Calculated properties

r2SCAN molecular dynamics gives the recoil ejection of SiCl3 from the surface of α-quartz SiO2(0001) with 9.7 geminal silanols per nm², then modified (OH replaced by Cl: 9.7 per nm²) (kick along the outward normal to the group SiCl3 as a whole, which has 1 Si-O bond to the surface and whose Si lies 1.94 Å below the highest atom, 1.44 nm² cell at 0 K, one trajectory after a recoil of 15.58 eV) a sphere-integrated magnetic moment on the SiCl3 fragment after 218.84 fs of 0.54 μB, a sphere-integrated magnetic moment on the SiCl3 fragment after 269.05 fs of 0.52 μB, a sphere-integrated magnetic moment on the SiCl3 fragment after 317.05 fs of 0.44 μB, a sphere-integrated magnetic moment on the SiCl3 fragment after 364.71 fs of 0.40 μB and a sphere-integrated magnetic moment on the SiCl3 fragment after 409.71 fs of 0.53 μB.
harmonic transition-state theory on RPBE//rev-vdW-DF2 predicts that AlH(CH3)2* → Al(CH3)2* + H* over Al-terminated Al3Ti(110) in the presence of 3.6 N(CH3)2 per nm² (surface cell area 1.4 nm²) (remark: the layer rearranges into a higher form than its reference, and a lower one may exist; an adsorbed state may be short-lived; it may split as it lands; only an estimate, as no saddle converged) has a log10 of the rate constant of the forward reaction in s⁻¹ at 200 °C of 12.0, a log10 of the rate constant of the forward reaction in s⁻¹ at 300 °C of 12.0 and a log10 of the rate constant of the forward reaction in s⁻¹ at 400 °C of 12.0.
HSE06 gives a S_Si-Pt_Si pair in silicon (Si) (charge -1, spin 1/2, about Cs symmetry, nucleus: Si with 4 Si at 2.36 to 2.37 Å, 5.96 Å from the atom with the most spin, mean of 2 alike) (remark: this charge is never the stable one; the isotropic part lacks core polarization) a weakest principal silicon-29 hyperfine coupling of -26.9 MHz, a ²⁹Si hyperfine parameter A2 (principal values ordered by magnitude) of -27.6 MHz and a largest-magnitude principal value of the ²⁹Si hyperfine tensor of -38.9 MHz.
r2SCAN on r2SCAN+rVV10 geometries gives a surface Hf atom (bonded to 6 O, and to O of the adsorbate; 1.6 Å below the adsorbate-free surface's top heavy atom) beside the adsorbed product of the step O-H* + Ir(acac)3 → O-Ir(acac)2* + Hacac on hydroxyl-covered monoclinic HfO2(-111) with OH densities of 2.3 nm⁻² (terminal) and 2.3 nm⁻² (bridging) (adsorbate coverage of 0.76 per nm²) (remark: the product may have lower forms) a Hf Bader charge (ground state) of 2.67 e and a Bader charge on Hf in the core-hole state, including the charge of the hole of 2.79 e.
RPBE on r2SCAN geometries gives Pd diffusing by the vacancy mechanism in hexagonal titanium silicon carbide (Ti3SiC2) in P63/mmc (Si-site substitutional–vacancy pair, vacancy also on the Si site) (remark: the same calculation in r2SCAN missed its lab check; diffusion in real samples may be far faster) an activation energy for diffusion including the vacancy formation energy relative to bulk silicon of 2.69 eV.
r2SCAN on HSE06 geometries predicts that Cr on Al's site in α-Al2O3 in R-3c (charge +2, spin 1/2, about C1 symmetry, nucleus: Al with 6 O at 1.82 to 2.05 Å, 2.84 Å from the atom with the most spin) (remark: the isotropic part lacks core polarization) has a ²⁷Al isotropic hyperfine coupling constant of 16.8 MHz and a ²⁷Al dipolar hyperfine coupling b (A∥ = a_iso + 2b) of 1.67 MHz.
r2SCAN+rVV10 predicts that the band of the symmetric B-Cl stretch of Cl bonded to B and Ru (mixed with the Ru-B stretch of B bonded to two Cl and three Ru; one mode per cell) at the reacting site after the step BCl3 → BCl2* + Cl* on bare Ru(0001) (1.0 nm² cell) (remark: the product may have lower forms) has an average interatomic distance in the bonds that stretch of 1.884 Å, a longitudinal Cartesian force constant between the bonded atoms of 6.2 eV/Å² and a contribution of the assigned motion to the band of 55 %.
DD-r2SCAN gives H_i in sphalerite (zinc sulfide) (net magnetization 0 μB (q = +1), 1 μB (q = 0)) (remark: a lower electronic state was found; one charge is never the lowest (negative U); such values missed their lab check) a relaxation energy in charge state +1, from the equilibrium geometry of charge state 0 of 3.21 eV.
r2SCAN+rVV10 gives wurtzite ZnO with Ge on 2.08% of the cation sites and compensating vacancies on 2.08% of the cation sites (stress-free, one quasi-random Zn46GeO48 cell) (remark: not checked against measurements) a static dielectric constant perpendicular to c at fixed strain of 8.93 and a low-frequency dielectric constant for E ∥ c, clamped cell of 9.92.
rev-vdW-DF2 gives an ordered monolayer of the carboxylic acid C12H25NO2 (R-COOH → RCOO* + ½ H2, R = 11-aminoundecyl) on bare (111)-oriented iridium surface (areal density 3.93 nm⁻², 1-molecule supercell) (remark: this kind of calculation missed its lab check) a film thickness from the topmost atom of the uncoated substrate to the topmost atom of the monolayer, ignoring hydrogen of 13.3 Å.
r2SCAN-D4/SMD//B3LYP-D4 gives OH⁻ attack on a Cd(OH)(H2O)2-TeH cluster representing CdTe with Cd–Te bond rupture in aqueous medium (3 more waters included explicitly, 1 mol dm⁻³ etchant, proceeds by hydrolysis) (remark: this method missed its lab check; the metal has fewer neighbors than in many solids, so may react far more easily than its film; the metal may hold too few waters; ωB97M-V's barriers on metals are below measured ones) an overall free-energy barrier ΔG‡ (25 °C, largest climb from the reactants or any earlier minimum) of 60.3 kJ mol⁻¹ and a log10 of the Eyring rate constant per bond (s⁻¹) at 25 °C and 1 M etchant of 2.2.
r2SCAN gives an H atom (neighbours In at 1.87 Å (which has 6 O), In at 2.14 Å (5 O); nearest O at 2.44 and 2.59 Å; H at 2.20 Å) at an O vacancy holding two H (charge 0; as two H on metals; the missing O was bonded to 3 In and 1 Ga; nearest metals In at 2.1 Å, Ga at 2.2 Å, In at 2.3 Å, In at 2.4 Å and In at 3.3 Å) in amorphous In-Ga-O with In:Ga = 3:1 (remark: such values missed their lab check, which had only other elements; a learned potential made the glass) a ²H quadrupolar coupling constant (C_Q) of 0.032 MHz and an asymmetry parameter η of the electric field gradient tensor of 0.64.
PBE0-D3(BJ)/SMD//B3LYP-D4 predicts that the etch reaction of GeH(GeH3)(OH)-GeH3 with N(CH3)4⁺/OH⁻ (germanium cluster model, Ge-Ge bond breaking, aqueous) (extra explicit H2O: 3, etchant: 1 mol/L, preassociated, mechanism: associative) (remark: this method missed its lab check; the vibrations don't confirm a saddle) has a Gibbs energy change from the separated reactants to transition state 2 (Ge–Ge bond scission) at 25 °C of 66.0 kJ mol⁻¹.
ωB97M-V/SMD//B3LYP-D4 gives the aqueous cleavage of the Si-N bond of SiF3-N(CH3)SiH3 (a cluster model of SiCN) by F⁻ (3 further explicit waters, etchant at 1 mol/L, associative path) (remark: this method missed its lab check; ωB97M-V's Si-N barriers are far below those from measured etch rates) an overall free-energy barrier ΔG‡ (25 °C, largest climb from the reactants or any earlier minimum) of 36.4 kJ mol⁻¹ and a log10 of the Eyring rate constant per bond (s⁻¹) at 25 °C and 1 M etchant of 6.4.
r2SCAN+rVV10 predicts that C2H4 adsorbed on Ge(100)-(2×1), with one H on each dimer atom (coverage 0.78 per nm², intact) (remark: at best metastable, as a reacted form is lower in r2SCAN+rVV10) has a net charge of the adsorbed species by Bader partitioning of -0.01 e and an E_vac(after adsorption) − E_vac(before adsorption) of -0.08 eV.
rev-vdW-DF2 predicts that an ordered monolayer of the phosphonic acid C12H11O3P (R-PO(OH)2 → RPO3H* + H*, R = biphenyl-4-yl, H* on a surface anion) on clean AlN(10-10) surface (areal density 2.59 nm⁻², 2-molecule supercell) (remark: this kind of calculation missed its lab check; protons moved, so the layer isn't quite the equation's product) has a film thickness from the topmost atom of the uncoated substrate to the topmost atom of the monolayer, ignoring hydrogen of 7.9 Å.
rev-vdW-DF2//r2SCAN+rVV10 gives the ligand transfer F* + AlCl(CH3)2 → CH3* + AlFCl(CH3), which hands CH3 to a top Zr atom (originally bonded to 6 F) on β-ZrF4(-111) (1.80 nm² cell) (remark: not checked against measurements) an adsorption energy of the reactant in the initial state, negative when bound of -1.03 eV, an overall reaction energy, separated reactants to separated products of 0.53 eV, a ΔE_rxn (separated reactants → adsorbed products, before desorption) of -0.90 eV and an E_des of the gaseous product of 1.42 eV.
r2SCAN gives substitutional N on an O site near the amorphous HfO2/amorphous In3GaZn2O8 interface (0.5 Å from interface 1 in a-HfO2, coordinated by 2 Hf, 1 In and 1 Zn) (remark: one site in one model; one charge is only metastable; includes a wider rearrangement of the stack; not converged with the cell's size; the same calculation in HSE06 missed its lab check) a +3/+2 CTL referenced to the VBM of amorphous In3GaZn2O8 of -0.16 eV.
rev-vdW-DF2 on r2SCAN+rVV10 geometries gives one Hf adatom on free-standing 1L 1H-MoS2 with one substitutional Re (Re_Mo) (remark: not checked against measurements) an Eb for penetration through the sheet, from the landing site of 1.73 eV.
RPBE on r2SCAN geometries gives interstitial Ga in amorphous W2C (optimized from starting points in the largest free-volume pockets, avg. over sites) (remark: not checked against measurements; a learned potential made the glass; an estimate, as the glass settled further at some sites) a solution energy relative to bulk Ga of 1.13 eV.
r2SCAN on HSE06 geometries predicts that P_Si in tetragonal zirconium silicate (ZrSiO4) in I41/amd (charge 0, spin 1/2, about Cs symmetry, nucleus: O with 1 Si at 1.63 Å and 2 Zr at 2.09 to 2.33 Å, 2.33 Å from the atom with the most spin) (remark: this charge is never the stable one; in a test radical the isotropic part was over 25% off the all-electron value) has a ¹⁷O A_iso of 0.45 MHz and a ¹⁷O anisotropic HFCC A_aniso (A∥ = A_iso + 2A_aniso) of -0.44 MHz.
r2SCAN+rVV10//rev-vdW-DF2 predicts that Cu(CF3C(O)CC(CF3)O)(vtms) adsorbed on Al/Cu-terminated η2-CuAl(001) (axes b < c < a) (vtms: vinyltrimethylsilane, SiC5H12) (remark: the same calculation in rev-vdW-DF2 missed its lab check) has a ΔEf relative to Cu(s), CH4(g), SiH4(g), H2O(g), HF(g) and H2(g) of 11.42 eV.
HSE06 predicts that Ta_Ga in cubic Ga3AlP4 in P-43m (atomically ordered alloy) has a nearest-neighbour distance dNN of Ta (neighbour: P), charge +2 of 2.38 Å, a Ta off-site displacement, q = +2 of 0.03 Å, a nearest-neighbour distance dNN of Ta (neighbour: P), charge +1 of 2.41 Å, a Ta off-site displacement, q = +1 of 0.02 Å, a nearest-neighbour distance dNN of Ta (neighbour: P), charge 0 of 2.43 Å and a Ta off-site displacement, q = 0 of 0.01 Å.
PBEsol (partly with r2SCAN force constants) + T-matrix and Boltzmann transport predicts that Ta_i in 4H-silicon carbide (4H host, 1×10²⁰ defects per cm³ in charge state +3, scattering by free electrons and holes omitted) (remark: the same calculation in r2SCAN missed its lab check on dopants that give free carriers; the defect's scattering is probably a little low; from a small supercell, whose images affect the defect strongly) has a lattice thermal conductivity perpendicular to the c axis at 300 K of 96.3 W/m-K and a κph(300 K) along c of 86.0 W/m-K.